{"compound": "single Ir interstitial in H-free a-SiOC containing 9% C", "system": "for q = -1, averaged over cells with only the lowest-energy site of each counted", "method": "r²SCAN", "remark": "the glass is a bond-switching model", "net Bader charge of Ir [e]": -0.92, "net magnetic moment (spin) [μ_B]": 0.0}
{"compound": "Rh", "space_group": "Fm-3m", "system": "cleavage through a sheet of Ir on Rh sites in the (111) plane, 4.0 Ir per nm² or 1 per 4 primitive cells of the plane, neutral cell, cut between atomic planes 2.19 Å apart, with Ir on the relaxed surface after cleaving", "method": "r²SCAN", "Ir Bader charge [e]": -0.22, "minimum Ir-Rh distance [Å]": 2.623, "Ir height above the topmost host atom [Å]": -0.04}
{"compound": "adsorbate-free Ir(111)", "system": "surface Ir atom (bonded to 9 Ir, and to O of the adsorbate; 0.1 Å above the adsorbate-free surface's top heavy atom; one of 3 alike) beside the adsorbed product of the step OH* → O* + H* (earlier: OH is adsorbed alone), adsorption density 0.98 nm⁻²", "method": "r2SCAN on r2SCAN+rVV10 geometries", "remark": "the product may have lower forms", "net Bader charge of the iridium atom in the ground state [e]": 0.19, "final-state Bader charge of Ir, including the core-hole charge [e]": 0.03}